[HSE] InGaZnO4 [P2/m, monoclinic], Hg_{Ga} defect, Ga and Zn ordered in rows, charge 0, spin 1/2, about Cs symmetry, nucleus: Zn with 5 O at 1.98 to 2.18 Å, 2.07 Å from the atom with the most spin, mean of 2 alike (remark: the isotropic part lacks core polarization): isotropic hyperfine coupling constant of ⁶⁷Zn = -7.21 MHz, b(⁶⁷Zn) (hyperfine convention A∥ = a + 2b) = 0.33 MHz
[DD-PBE0 on HSE06 geometries] ZnO, Ni_{Zn} defect, charge +1, spin 3/2, about C3v symmetry, nucleus: Zn with 4 O at 1.95 to 2.04 Å, 3.22 Å from the atom with the most spin, mean of 3 alike (remark: the isotropic part lacks core polarization): isotropic hyperfine coupling constant of ⁶⁷Zn = -0.83 MHz, b(⁶⁷Zn) (hyperfine convention A∥ = a + 2b) = 0.21 MHz